amorphous In-Zn oxide (In:Zn = 1:1), O atom (neighbours Zn at 1.90 Å (which has 4 O), Zn at 1.92 Å (3 O), In at 2.22 Å (5 O), Zn at 2.27 Å (5 O); 3.02 Å from the defect) at interstitial H (charge -1; as H on metal; nearest metals Zn at 1.6 Å, Zn at 1.6 Å, In at 2.9 Å, In at 2.9 Å and In at 3.2 Å)
functional: DFT (r2SCAN)
remark: not checked against measurements; a learned potential made the glass; usually not the lowest form at this charge; includes a lasting rearrangement of the glass; without the cell's charged background, about 0.2 eV higher per unit of positive charge; with the core hole its sign may differ
initial-state O 1s binding-energy shift (relative to its element's mean in the defect-free film): -0.17 eV
initial-state O 1s binding-energy shift (relative to the same atom without the defect): -0.92 eV

NF3 on the (101) surface of α-cristobalite SiO2 carrying 4.9 F atoms per nm², intact molecule, surface coverage 0.61 nm^-2
functional: r²SCAN+rVV10
deformation energy of the surface: 0.00 eV
deformation energy of the adsorbate: 0.00 eV
interaction energy of the deformed adsorbate and surface: -0.24 eV
nonlocal dispersion term of the adsorption energy: -0.15 eV
zero-point energy change on adsorption: 0.02 eV
highest harmonic wavenumber of the adsorbate: 1051 cm-1